Simulation summary

Q: What does B2GP-PLYP-D3(BJ)//ωB97X-D3(BJ) give for electron-impact cracking of CF₃OO gas to CF₃⁺ + O₂ + 2e⁻ (parent molecule: trifluoromethylperoxyl radical) (remark: not checked against measurements)?
A: The reaction threshold energy from thermochemistry at 0 K is 10.51 eV.

Q: What does ωB97M-V//ωB97X-D3(BJ) give for the gas-phase ion-pair formation e⁻ + Ta(NtBu)(NEtMe)2 → Ta(NEtMe)2⁺ (rearranged) + NtBu⁻ + e⁻ (remark: not checked against measurements; a ground state's spin is unsure)?
A: The reaction threshold energy from thermochemistry at 0 K is 11.10 eV.

Task: estimate the CCSD(T)//ωB97X-D3(BJ) result for dissociative ionization of gaseous SiF₂BrI into SiF₂I + Br⁺ + 2 e⁻ by electron impact (remark: not checked against measurements).
Answer: reaction threshold energy from thermochemistry at 0 K 15.68 eV

Task: estimate the PBE0-D3(BJ)//ωB97X-D3(BJ) result for gas-phase PH₃⁺ formation via e⁻ + YCl₃(PH₃) → YCl₃ + PH₃⁺ + 2e⁻ (remark: not checked against measurements).
Answer: reaction threshold energy from thermochemistry at 0 K 10.59 eV

Task: estimate the B2GP-PLYP-D3(BJ)//ωB97X-D3(BJ) result for the gas-phase dissociative ionization e⁻ + PHMe → PMe⁺ + H + 2 e⁻ (remark: not checked against measurements).
Answer: reaction threshold energy from thermochemistry at 0 K 11.93 eV

Task: estimate the ωB97M-V//ωB97X-D3(BJ) result for the WFCl⁺ + F + 2e⁻ channel in electron ionization of gaseous WF₂Cl (remark: not checked against measurements).
Answer: reaction threshold energy from thermochemistry at 0 K 13.84 eV

Q: What does PBE0-D3(BJ)//ωB97X-D3(BJ) give for the gas-phase ion-pair formation e⁻ + GaMe2(OSiMe3) → GaMe2⁺ + OSiMe3⁻ + e⁻ (remark: not checked against measurements)?
A: The reaction threshold energy from thermochemistry at 0 K is 7.84 eV.

Task: estimate the r2SCAN-D4//ωB97X-D3(BJ) result for non-resonant production of the fragment ion pair Pb⁺ + OH⁻ by electron impact on gaseous Pb(OH) (remark: not checked against measurements).
Answer: reaction threshold energy from thermochemistry at 0 K 8.33 eV

Q: What does PBE0-D3(BJ)//ωB97X-D3(BJ) give for the gas-phase dissociative ionization e⁻ + InH3(NMe3) → InH3⁺ (as loosely held pieces) + NMe3 + 2 e⁻ (remark: not checked against measurements)?
A: The reaction threshold energy from thermochemistry at 0 K is 10.35 eV.

Q: What does PBE0-D3(BJ)//ωB97X-D3(BJ) give for the gas-phase ion-pair formation e⁻ + MoOCl(NEtMe) → MoOCl⁻ + NEtMe⁺ (rearranged) + e⁻ (remark: not checked against measurements; a ground state's spin is unsure)?
A: The reaction threshold energy from thermochemistry at 0 K is 7.28 eV.

Task: estimate the ωB97M-V//ωB97X-D3(BJ) result for the gas-phase dissociative ionization e⁻ + InMe2(NHMe) → InMe(NHMe)⁺ + CH3 + 2 e⁻ (remark: not checked against measurements).
Answer: reaction threshold energy from thermochemistry at 0 K 8.89 eV

Q: What does B2GP-PLYP-D3(BJ)//ωB97X-D3(BJ) give for dissociative electron attachment to gas-phase GaCl₂(NC₄H₈) forming NC₄H₈⁻ and GaCl₂ (ligand: pyrrolidino) (remark: not checked against measurements)?
A: The reaction threshold energy from thermochemistry at 0 K is 2.67 eV.

Task: estimate the ωB97M-V//ωB97X-D3(BJ) result for the gas-phase dissociative electron attachment e⁻ + CF3CHF → CF3CH⁻ + F (parent molecule: 1,2,2,2-tetrafluoroethyl radical) (remark: not checked against measurements).
Answer: reaction threshold energy from thermochemistry at 0 K 3.18 eV

Q: What does PBE0-D3(BJ)//ωB97X-D3(BJ) give for the gas-phase reaction e + Mo(O)HCl → MoHCl⁺ + O + 2e with rearrangement of the fragment ion (remark: not checked against measurements)?
A: The reaction threshold energy from thermochemistry at 0 K is 14.51 eV.

Q: What does ωB97M-V//ωB97X-D3(BJ) give for the gas-phase ion-pair formation e⁻ + (CH2SiH3)2 → CH2SiH3⁺ (rearranged) + CH2SiH3⁻ + e⁻ (parent molecule: 1,4-disilabutane) (remark: not checked against measurements)?
A: The reaction threshold energy from thermochemistry at 0 K is 9.38 eV.

Task: estimate the ωB97M-V//ωB97X-D3(BJ) result for the gas-phase dissociative ionization e⁻ + Rh(N2) → Rh⁺ + N2 + 2 e⁻ (remark: not checked against measurements; an atom's spin-orbit lowering may be too small).
Answer: reaction threshold energy from thermochemistry at 0 K 8.07 eV

Q: What does ωB97M-V//ωB97X-D3(BJ) give for the dissociative attachment process e + RuFCl₃ → Cl + RuFCl₂⁻ in the gas phase (remark: not checked against measurements; a ground state's spin is unsure)?
A: The reaction threshold energy from thermochemistry at 0 K is -1.31 eV.

Task: estimate the CCSD(T)//ωB97X-D3(BJ) result for the gas-phase dissociative electron attachment e⁻ + SiH3(tBu) → SiH3⁻ + tBu (remark: not checked against measurements).
Answer: reaction threshold energy from thermochemistry at 0 K 2.00 eV

Q: What does r2SCAN-D4//ωB97X-D3(BJ) give for dissociative electron attachment to gas-phase Pt(OH) giving OH⁻ and Pt (remark: not checked against measurements; a ground state's spin is unsure)?
A: The reaction threshold energy from thermochemistry at 0 K is 1.70 eV.

Q: What does PBE0-D3(BJ)//ωB97X-D3(BJ) give for the gas-phase dissociative ionization e⁻ + i-C3F7I → CF3CICF3⁺ + F + 2 e⁻ (parent molecule: heptafluoro-2-iodopropane)?
A: The reaction threshold energy from thermochemistry at 0 K is 13.56 eV.

Task: estimate the B2GP-PLYP-D3(BJ)//ωB97X-D3(BJ) result for dissociative ionization of gaseous TiH₂F₂ into TiHF₂ + H⁺ + 2 e⁻ by electron impact (remark: not checked against measurements).
Answer: reaction threshold energy from thermochemistry at 0 K 15.90 eV

Task: estimate the B2GP-PLYP-D3(BJ)//ωB97X-D3(BJ) result for the gas-phase dissociative electron attachment e⁻ + FeH2(CO)2 → FeH2(CO)⁻ + CO (remark: not checked against measurements; spin-contaminated).
Answer: reaction threshold energy from thermochemistry at 0 K 0.28 eV

Task: estimate the B2GP-PLYP-D3(BJ)//ωB97X-D3(BJ) result for the gas-phase dissociative ionization e⁻ + PhNHMe → C6H6N (SMILES [NH]c1ccccc1) + CH3⁺ + 2 e⁻ (parent molecule: N-methylaniline) (remark: this method's mean absolute error is over its lab check's limit; spin-contaminated).
Answer: reaction threshold energy from thermochemistry at 0 K 12.97 eV

Task: estimate the ωB97M-V//ωB97X-D3(BJ) result for the fragmentation of an isolated Fe(C₄H₆)(CO) molecule into Fe(C₄H₆)⁻ and CO upon electron attachment (ligand: butadiene) (remark: not checked against measurements; spin-contaminated; a ground state's spin is unsure).
Answer: reaction threshold energy from thermochemistry at 0 K 0.88 eV